Ru(0001) with a quarter monolayer of atomic oxygen adsorbed at hcp hollows in a (2×2) arrangement, C atom (bonded to 3 H and N; C-N 1.47 Å; one of 3 alike) of intact adsorbed SiH2(NMe2)2, coverage 0.99 per nm² by RPBE ΔSCF on r2SCAN+rVV10 geometries (remark: its lab check passed, but had no case like this; at best metastable, as a reacted form is lower; a bond of the surface opens) → binding energy of the C 1s photoemission line (zero at the Fermi level, calibrated using one measured line) 284.80 eV
aminated monoclinic HfO₂(001) slab with 3.8 NH₂ and 3.8 OH per nm², both in bridge sites, C atom (in C8H25N4Sn; bonded to 3 H and N; 1.7 Å above the adsorbate-free surface's top heavy atom; one of 6 alike) of reacted Sn(NMe2)4 (turned into C8H25N4Sn (with H from the slab, on Hf and N)), coverage 0.95 per nm² by PBEsol ΔSCF on r2SCAN+rVV10 geometries (remark: its lab check passed, but had no case like this; the surface is metastable, as it has a lower form; other products may be lower) → BE(C 1s) relative to E_vac of the surface prior to adsorption (single-line experimental calibration) 289.57 eV
OH-terminated bixbyite In₂O₃(111) with a bridging OH density of 3.4 nm⁻², C atom (in C5H5Mg; bonded to H, 2 C and Mg; one of 5 alike) of the adsorbed product of the step O-H* + MgCp2 → O-Mg(C5H5)* + CpH, coverage 0.56 per nm² by r2SCAN ΔSCF on r2SCAN+rVV10 geometries (remark: its lab check passed, but had no case like this; the product may have lower forms) → BE(C 1s) relative to E_vac of the surface prior to adsorption (single-line experimental calibration) 288.52 eV
amorphous SiO₂ slab with 2.1 –OSiMe3/nm² and 2.1 OH/nm² on its surface, C atom (in C5H8O2; bonded to 3 H and C; one of 2 alike) of reacted acetylacetone (enol) (turned into C6H11O2 (with CH3 from the slab, on Si)), coverage 0.69 per nm² by HSE06 ΔSCF on r2SCAN+rVV10 geometries (remark: its lab check passed, but had no case like this; one small patch, and a learned potential made the glass; the surface is metastable, as it has a lower form; other products may be lower) → BE(C 1s) relative to E_vac of the surface prior to adsorption (single-line experimental calibration) 289.47 eV
hydroxylated hexagonal La₂O₃(0001) (10.0 OH/nm²), C atom (in C7H12NOZr; bonded to H, 2 C and Zr; one of 5 alike) of the adsorbed product of the step O-Zr(C5H5)(NMe2)2* + H2O → O-Zr(C5H5)(NMe2)(OH)* + HNMe2 (earlier: ZrCp(NMe2)3 binds at O-H and loses NMe2 as HNMe2), coverage 0.83 per nm² by r2SCAN ΔSCF on r2SCAN+rVV10 geometries (remark: its lab check passed, but had no case like this; one of several forms of this termination; the surface is metastable, as it has a lower form; the product may have lower forms; a little less sure, as it converged slowly) → BE(C 1s) relative to E_vac of the surface prior to adsorption (single-line experimental calibration) 288.12 eV
adsorbate-free Ir (111) facet, C atom (in C8H20N2Si; bonded to N and 3 C; C-N 1.49 Å, C-C 1.53 Å) of reacted SiH2(NHtBu)2 (split into C8H20N2Si (on Ir) and 2 × H (on Ir)), coverage 0.63 per nm² by PBEsol ΔSCF on r2SCAN+rVV10 geometries (remark: its lab check passed, but had no case like this; other products may be lower; a charge-transfer final state, so the main line may lie higher) → binding energy of the C 1s photoemission line (zero at the Fermi level, calibrated using one measured line) 285.77 eV
adsorbate-free Cu (111) facet, C atom (in CH3; bonded to 3 H, and to Cu of the surface) of the adsorbed product of the step AlMe* → Al* + Me* (earlier: AlMe3 monomer dissociates at its bond to Me, then the fragment gives Me to the face), coverage 1.14 per nm² by PBEsol ΔSCF on r2SCAN+rVV10 geometries (remark: its lab check passed, but had no case like this; the product may have lower forms) → binding energy of the C 1s photoemission line (zero at the Fermi level, calibrated using one measured line) 282.68 eV
bare (100) face of TiN, C atom (in C2H6N; bonded to 3 H and N; C-N 1.46 Å; one of 3 alike) of the adsorbed product of the step Hf(NMe2)3* → Hf(NMe2)2* + NMe2* (earlier: Hf(NMe2)4 dissociates at its bond to NMe2), coverage 0.86 per nm² by PBEsol ΔSCF on r2SCAN+rVV10 geometries (remark: its lab check passed, but had no case like this; the program warned about the relaxation's electronic state; the product may have lower forms) → binding energy of the C 1s photoemission line (zero at the Fermi level, calibrated using one measured line) 285.68 eV
GaN(0001) with 75% NH₂ and 25% NH₃ on the top-layer Ga sites, C atom (in C5HF6O2, which has no bond to the surface; bonded to H and 2 C) of reacted hexafluoroacetylacetone (enol) (split into C5HF6O2 (with no bond to the surface) and H (on N)), coverage 0.95 per nm² by HSE06 ΔSCF on r2SCAN+rVV10 geometries (remark: its lab check passed, but had no case like this; the slab has an unscreened polarization field; the slab's own field lowers the top's lines by roughly 0.2 eV against the substrate's; other products may be lower) → BE(C 1s) relative to E_vac of the surface prior to adsorption (single-line experimental calibration) 288.36 eV
amorphous Si₃N₄ (NH₂: 4.3 nm⁻², NH: 4.3 nm⁻²), C atom (in a molecule with no bond to the surface; bonded to 3 F and C; one of 2 alike) of intact adsorbed hexafluoroacetylacetone (enol), coverage 0.86 per nm² by r2SCAN ΔSCF on r2SCAN+rVV10 geometries (remark: its lab check passed, but had no case like this; one small patch, and a learned potential made the glass; the surface is metastable, as it has a lower form; at best metastable, as a reacted form is lower; less sure, as electrons probably drifted into a level that the hole pulls down) → BE(C 1s) relative to E_vac of the surface prior to adsorption (single-line experimental calibration) 296.86 eV
bare anatase TiO2(101), C atom (bonded to 3 H and N; one of 2 alike) of intact adsorbed HNMe2, coverage 0.86 per nm² by r2SCAN ΔSCF on r2SCAN+rVV10 geometries → BE(C 1s) relative to E_vac of the surface prior to adsorption (single-line experimental calibration) 291.37 eV
amorphous InGaZnO₄ with 6.9 OH groups/nm², C atom (in C8H19N2OW; bonded to 3 H and C; one of 6 alike) of the adsorbed product of the step O-W(NtBu)2(NMe2)* + H2O → O-W(NtBu)2(OH)* + HNMe2 (earlier: W(NtBu)2(NMe2)2 binds at O-H and loses NMe2 as HNMe2), coverage 0.86 per nm² by PBEsol ΔSCF on r2SCAN+rVV10 geometries (remark: its lab check passed, but had no case like this; one small patch, and a learned potential made the glass; the surface is metastable, as it has a lower form; the product may have lower forms) → BE(C 1s) relative to E_vac of the surface prior to adsorption (single-line experimental calibration) 289.50 eV
Si(100)-(2×1):H,OH with one of each on every dimer and all OH along the same edge of the row, C atom (in a molecule with no bond to the surface; bonded to H and 2 N; C-N 1.32 to 1.34 Å) of intact adsorbed 1,2,4-triazole, coverage 0.85 per nm² by HSE06 ΔSCF on r2SCAN+rVV10 geometries (remark: the surface is metastable, as it has a lower form) → BE(C 1s) relative to E_vac of the surface prior to adsorption (single-line experimental calibration) 291.55 eV
bare diamond(100), with symmetric dimers (2×1), surface C atom (bonded to H and 3 C; 0.1 Å above the adsorbate-free surface's top heavy atom) beside reacted SiH4 (split into SiH3 (on C) and H (on C)), coverage 0.99 per nm² by HSE06 ΔSCF on r2SCAN+rVV10 geometries (remark: its lab check passed, but had no case like this; other products may be lower) → BE(C 1s) relative to E_vac of the surface prior to adsorption (single-line experimental calibration) 290.58 eV, ΔBE(C 1s) vs. the substrate peak -0.42 eV
adsorbate-free W (110) facet, C atom (in C2H5N; bonded to 2 H and N, and to 2 W of the surface) of the adsorbed product of the step NMe2* → MeN=CH2* + H* (earlier: NMe2 is adsorbed alone), coverage 0.88 per nm² by r2SCAN ΔSCF on r2SCAN+rVV10 geometries (remark: its lab check passed, but had no case like this; the product may have lower forms) → binding energy of the C 1s photoemission line (zero at the Fermi level, calibrated using one measured line) 285.10 eV
bare Co(0001), C atom (bonded to O and W, and to 2 Co of the surface; one of 3 alike) of intact adsorbed W(CO)6, coverage 1.19 per nm² by RPBE ΔSCF on r2SCAN+rVV10 geometries (remark: its lab check passed, but had no case like this; at best metastable, as a reacted form is lower) → binding energy of the C 1s photoemission line (zero at the Fermi level, calibrated using one measured line) 285.54 eV
amorphous Al₂O₃ with 7.2 OH groups/nm², C atom (bonded to O and 2 C; one of 2 alike) of intact adsorbed 2,2,6,6-tetramethyl-3,5-heptanedione (enol), coverage 0.45 per nm² by r2SCAN ΔSCF on r2SCAN+rVV10 geometries (remark: its lab check passed, but had no case like this; one small patch, and a learned potential made the glass; the surface is metastable, as it has a lower form; less sure, as electrons probably drifted into a level that the hole pulls down) → BE(C 1s) relative to E_vac of the surface prior to adsorption (single-line experimental calibration) 292.64 eV
adsorbate-free Pt (111) facet, C atom (in C12H9Co2O6; bonded to C and 2 Co, and to Pt of the surface) of reacted dicobalt hexacarbonyl tert-butylacetylene (split into C12H9Co2O6 (on Pt) and H (on Pt)), coverage 0.94 per nm² by PBEsol ΔSCF on r2SCAN+rVV10 geometries (remark: its lab check passed, but had no case like this; other products may be lower) → binding energy of the C 1s photoemission line (zero at the Fermi level, calibrated using one measured line) 283.67 eV
bare cubic TaN(100), distorted, C atom (bonded to H, O and 2 C; one of 4 alike) of intact adsorbed Ti(OiPr)4, coverage 0.65 per nm² by RPBE ΔSCF on r2SCAN+rVV10 geometries (remark: its lab check passed, but had no case like this; the thin slab distorts; the surface is metastable, as it has a lower form; the slab is probably too thin, so it may be 0.4 eV off; the hole is probably overscreened in this small cell) → binding energy of the C 1s photoemission line (zero at the Fermi level, calibrated using one measured line) 287.29 eV
bare, unpassivated (1̄11) surface of the monoclinic polymorph of ZrO₂, C atom (bonded to 2 C and F) of intact adsorbed hexafluorobutadiene, coverage 0.75 per nm² by HSE06 ΔSCF on r2SCAN+rVV10 geometries (remark: its lab check passed, but had no case like this; at best metastable, as a reacted form is lower) → BE(C 1s) relative to E_vac of the surface prior to adsorption (single-line experimental calibration) 292.44 eV
bare (110) face of GaAs, C atom (in CH3O; bonded to 3 H and O) of the adsorbed product of the step MeOH → OMe* + H* (MeOH dissociates at a bond to H), coverage 0.74 per nm² by PBEsol ΔSCF on r2SCAN+rVV10 geometries (remark: its lab check passed, but had no case like this; the product may have lower forms) → BE(C 1s) relative to E_vac of the surface prior to adsorption (single-line experimental calibration) 290.37 eV
adsorbate-free Mo (110) facet, C atom (in C2H6Al; bonded to 3 H and Al, and to Mo of the surface) of the adsorbed product of the step AlHMe2 → AlMe2* + H*, coverage 0.89 per nm² by PBEsol ΔSCF on r2SCAN+rVV10 geometries (remark: its lab check passed, but had no case like this; the product may have lower forms) → binding energy of the C 1s photoemission line (zero at the Fermi level, calibrated using one measured line) 283.46 eV
amorphous Ta₂O₅ with 4.7 OH groups/nm², C atom (in C4H14N2OZr; bonded to 3 H and N; one of 4 alike) of the adsorbed product of the step O-Zr(NMe2)3* + H2O → O-Zr(NMe2)2(OH)* + HNMe2 (earlier: Zr(NMe2)4 binds at O-H and loses NMe2 as HNMe2), coverage 0.79 per nm² by PBEsol ΔSCF on r2SCAN+rVV10 geometries (remark: its lab check passed, but had no case like this; one small patch, and a learned potential made the glass; the surface is metastable, as it has a lower form; one NMe2 had taken a further hydrogen beforehand, which the equation doesn't show; the product may have lower forms) → BE(C 1s) relative to E_vac of the surface prior to adsorption (single-line experimental calibration) 290.51 eV
OH-terminated bixbyite Y₂O₃(111) with a bridging OH density of 3.1 nm⁻², C atom (in C2H3O2; bonded to 3 H and C) of reacted acetic acid (split into C2H3O2 (on Y) and H (on O)), coverage 0.52 per nm² by r2SCAN ΔSCF on r2SCAN+rVV10 geometries (remark: its lab check passed, but had no case like this; other products may be lower) → BE(C 1s) relative to E_vac of the surface prior to adsorption (single-line experimental calibration) 289.94 eV